DFT results

According to r2SCAN, a Zn atom (bonded to 4 O and 1 H; to 4 O without the defect; 1.87 Å from the defect) at an O vacancy holding two H (charge 0; as two H on metals; the missing O was bonded to 2 In and 2 Zn; nearest metals In at 2.2 Å, In at 2.2 Å, Zn at 2.4 Å, Zn at 3.1 Å and Zn at 3.1 Å) in amorphous oxide with a metal composition of In:Ga:Zn = 2:1:3 (remark: such values missed their lab check; a learned potential made the glass; the sign means little, as η is near 1) has a quadrupole coupling C_Q of ⁶⁷Zn of 15.6 MHz and a field-gradient asymmetry η of 0.93. At the r2SCAN level, a Zn atom (bonded to 4 O; 3.38 Å from the defect) at an O vacancy with one H 3.2 Å away (charge -1; as H on metal; the missing O was bonded to 4 Zn; the metals nearest to the vacant site are Zn at 1.5 Å, Zn at 1.6 Å, Zn at 2.0 Å, Zn at 2.7 Å and Zn at 3.2 Å) in amorphous InZnO_x (In/Zn = 1/3) (remark: such values missed their lab check; a learned potential made the glass; it may ionize in a larger cell; metals trap two of the electrons, and in HSE06 such forms are almost never as stable as charge +1) shows a quadrupole coupling C_Q of ⁶⁷Zn of -12.0 MHz and a field-gradient asymmetry η of 0.75.